Within r²SCAN, Ga3In2P3S3 (space group Pmm2, No. 25) is found to have a formation energy from the elements of -0.60 eV atom⁻¹.
NaSmTe2 (space group R-3m) was studied in HSE06 (remark: 4f levels left out), where its calculated minimum direct band gap equals 2.83 eV and its calculated band gap in the presence of spin-orbit coupling equals 1.44 eV.
Within PBEsol, the (001) surface of Y2Sc3Rh2 (space group C2/m) is found to have a work function Φ of 2.91 eV.
Within r²SCAN, beryllium at an interstitial site (Be_i) in NbZr5C5 (space group C2/m, No. 12) is found to have a binding energy E_b of one inserted Be atom of -1.26 eV, a lattice volume expansion due to a single beryllium interstitial of 6.3 Å3 and a net cell magnetic moment change ΔM for one added Be atom of 0.00 μ_B.
Ba7Nb4MoO20 (space group P3m1) was studied in HSE06, where its mean atomic volume equals 15.5 Å^3/atom.
Within r²SCAN, Sn2AuP (space group R-3m, No. 166) is found to have a bulk modulus B_0 of 78 GPa.
Experimentally, ScTe (hexagonal, P63/mmc) has a density of 5.65 g/cm³ (298 K). scandium monotelluride (ScTe) (space group Fm-3m, No. 225) (treated as non-magnetic) was studied in r²SCAN, where its calculated density equals 5.62 g/cm3, its energy of cohesion equals 4.41 eV atom⁻¹ and its density of states at the Fermi level equals 0.749 per eV per atom.
The (10-10) surface plane of FeSc6As2 (space group P-62m, No. 189) was studied in r²SCAN (remark: on (10−10), next to Sc), where its r2SCAN dissociative adsorption energy of H2 (adjacent fragments) equals -2.15 eV.
Within r²SCAN, boron at an interstitial site (B_i) in ordered NiGe0.125Si0.875 (space group P-1, No. 2) (remark: sensitive to the k-mesh) is found to have a binding energy E_b of one inserted B atom of -2.05 eV.
Nb2P4O15 (space group P21, No. 4) was studied in r²SCAN, where its bulk modulus B_0 equals 40 GPa.
Ag2VO6As (space group P-1, No. 2) was studied in DD-r2SCANH with spin-orbit coupling, where its DD-r²SCANH E_g(min. direct) − E_g(fundamental) equals 0.04 eV.
Within HSE06, ordered BeSiSb0.125As0.375P1.5 (space group C2, No. 5) is found to have a formation energy from the elements of -0.38 eV atom⁻¹.